Compound & Symmetry & Case & Method & Remark & Result \\
\hline
Zn single atom on pristine 1H-phase WS2 monolayer, free-standing & - & - & RPBE on r2SCAN+rVV10 geometries & the same calculation in r2SCAN+rVV10 missed its lab check & binding energy at the most stable site, relative to the free atom (positive = bound) -0.13 eV; E_TS − E_free atom for penetration through the sheet 7.38 eV \\
Mn single atom on pristine 1H-phase NbS2 monolayer, free-standing & - & - & rev-vdW-DF2 & the same calculation in r2SCAN+rVV10 missed its lab check & binding energy at the most stable site, relative to the free atom (positive = bound) 4.01 eV; E_TS − E_free atom for penetration through the sheet -1.16 eV; adsorption energy at the most stable site relative to bulk Mn, negative if more stable than the bulk -0.07 eV; energy change on moving one Mn atom from the bulk to the transition state for crossing the sheet 2.78 eV \\
one Rh atom on free-standing pristine monolayer 1T-SnS2 & - & - & HSE06+rVV10 on r2SCAN+rVV10 geometries & the same calculation in r2SCAN+rVV10 missed its lab check & binding energy at the most stable site, relative to the free atom (positive = bound) 4.19 eV; E_TS − E_free atom for penetration through the sheet -2.18 eV \\
one W atom on free-standing monolayer h-BN with a 21.8° tilt boundary of pentagons and heptagons, with B-B bonds & - & - & RPBE on r2SCAN+rVV10 geometries & the same calculation in r2SCAN+rVV10 missed its lab check & binding energy at the most stable site, relative to the free atom (positive = bound) 0.57 eV; E_TS − E_free atom for penetration through the sheet 0.74 eV; ΔE at the most stable site, relative to an adatom on the defect-free sheet -0.68 eV; transition-state energy for passing through the sheet, relative to an adatom on the pristine sheet 0.62 eV \\
isolated Y atom on suspended graphene with a 555-777 reconstructed double vacancy & - & - & RPBE on r2SCAN+rVV10 geometries & the same calculation in r2SCAN+rVV10 missed its lab check; an electronic state is unsure & binding energy at the most stable site, relative to the free atom (positive = bound) 3.23 eV; E_TS − E_free atom for penetration through the sheet 2.82 eV; ΔE at the most stable site, relative to an adatom on the defect-free sheet -2.28 eV; transition-state energy for passing through the sheet, relative to an adatom on the pristine sheet 3.77 eV \\
one vanadium atom on free-standing graphene with a six-atom hole (one ring) whose 6 rim atoms are replaced by oxygen & - & - & RPBE on r2SCAN+rVV10 geometries & the same calculation in r2SCAN+rVV10 missed its lab check & binding energy at the most stable site, relative to the free atom (positive = bound) 2.59 eV; ΔE at the most stable site, relative to an adatom on the defect-free sheet -1.93 eV \\
one Cs atom on free-standing pristine monolayer 1H-WS2 & - & - & r2SCAN+rVV10 & this method missed its lab check & binding energy at the most stable site, relative to the free atom (positive = bound) 1.72 eV; E_TS − E_free atom for penetration through the sheet 13.63 eV; adsorption energy at the most stable site relative to bulk Cs, negative if more stable than the bulk -0.94 eV; energy change on moving one Cs atom from the bulk to the transition state for crossing the sheet 14.41 eV \\
one Mn atom on substrate-free monolayer 1H-WSe2 with an isolated O_Se point defect in the top Se sublayer & - & - & HSE06+rVV10 on r2SCAN+rVV10 geometries & the same calculation in r2SCAN+rVV10 missed its lab check & binding energy at the most stable site, relative to the free atom (positive = bound) 0.91 eV; E_TS − E_free atom for penetration through the sheet 1.72 eV; ΔE at the most stable site, relative to an adatom on the defect-free sheet -0.64 eV; transition-state energy for passing through the sheet, relative to an adatom on the pristine sheet 1.99 eV \\
copper & No. 225 & pair of substitutional zirconium (replacing copper) and interstitial carbon atoms, 108-atom host supercell & PBEsol on rescaled r2SCAN geometries & not checked against measurements & binding energy of the lowest-energy configuration found (positive = attractive) 0.449 eV \\
one Sc atom on free-standing graphene with a four-atom hole (one C and its three neighbours) whose 6 rim atoms each carry one H & - & - & RPBE on r2SCAN+rVV10 geometries & the same calculation in r2SCAN+rVV10 missed its lab check & binding energy at the most stable site, relative to the free atom (positive = bound) 2.49 eV; E_TS − E_free atom for penetration through the sheet -2.20 eV; ΔE at the most stable site, relative to an adatom on the defect-free sheet -1.63 eV; transition-state energy for passing through the sheet, relative to an adatom on the pristine sheet -1.35 eV \\
free-standing monolayer 1H-MoS2 with one Re_Mo substitutional defect and one adsorbed Al atom & - & - & RPBE on r2SCAN+rVV10 geometries & the same calculation in r2SCAN+rVV10 missed its lab check & binding energy at the most stable site, relative to the free atom (positive = bound) 1.36 eV; E_TS − E_free atom for penetration through the sheet 1.60 eV; ΔE at the most stable site, relative to an adatom on the defect-free sheet -0.37 eV; transition-state energy for passing through the sheet, relative to an adatom on the pristine sheet 2.59 eV \\
one Na atom on freestanding graphene containing a 55-77 Stone-Wales defect & - & - & rev-vdW-DF2 on r2SCAN+rVV10 geometries & the same calculation in r2SCAN+rVV10 missed its lab check & binding energy at the most stable site, relative to the free atom (positive = bound) 1.13 eV; E_TS − E_free atom for penetration through the sheet 7.08 eV; ΔE at the most stable site, relative to an adatom on the defect-free sheet -0.42 eV; transition-state energy for passing through the sheet, relative to an adatom on the pristine sheet 7.79 eV \\
Sb single atom on pristine 1H-phase WS2 monolayer, free-standing & - & - & r2SCAN+rVV10 & this method missed its lab check & binding energy at the most stable site, relative to the free atom (positive = bound) 0.23 eV; E_TS − E_free atom for penetration through the sheet 7.81 eV; adsorption energy at the most stable site relative to bulk Sb, negative if more stable than the bulk 2.56 eV; energy change on moving one Sb atom from the bulk to the transition state for crossing the sheet 10.60 eV \\
1H-NbS2 monolayer, free-standing, with one top-side S point vacancy and one Cs atom & - & - & rev-vdW-DF2 & the same calculation in r2SCAN+rVV10 missed its lab check; a site away from the opening is lower & binding energy at the most stable site, relative to the free atom (positive = bound) 3.54 eV; adsorption energy at the most stable site relative to bulk Cs, negative if more stable than the bulk -2.82 eV; ΔE at the most stable site, relative to an adatom on the defect-free sheet 0.23 eV \\
one lithium atom on an unsupported 1T-phase TiS2 monolayer with one sulfur vacancy on the upper side & - & - & HSE06+rVV10 on r2SCAN+rVV10 geometries & the same calculation in r2SCAN+rVV10 missed its lab check & binding energy at the most stable site, relative to the free atom (positive = bound) 3.50 eV; E_TS − E_free atom for penetration through the sheet -1.44 eV; ΔE at the most stable site, relative to an adatom on the defect-free sheet -0.22 eV; transition-state energy for passing through the sheet, relative to an adatom on the pristine sheet 1.83 eV \\
Ru on free-standing pristine 1L 1H-MoS2 under +6% biaxial strain (tensile) & - & - & r2SCAN+rVV10 & this method missed its lab check & binding energy at the most stable site, relative to the free atom (positive = bound) 4.24 eV; adsorption energy at the most stable site relative to bulk Ru, negative if more stable than the bulk 2.43 eV \\